First-principles data

formula, case, method, remark, nuclear quadrupole coupling constant C_Q of ¹⁷O [MHz]
amorphous InGaZnO4 (cooled at 3 K/ps), "O atom (bonded to 1 In, 1 Ga and 1 Zn; 3.85 Å from the defect) at interstitial H (charge -1; as a hydroxyl; nearest metals Ga at 2.4 Å, Zn at 2.5 Å, Zn at 2.9 Å, Zn at 2.9 Å and Ga at 3.1 Å)", LAK on r2SCAN geometries, "such values missed their lab check; a learned potential made the glass; metals trap two of the electrons, and in HSE06 such forms are almost never as stable as charge +1; the sign means little, as η is near 1", 3.62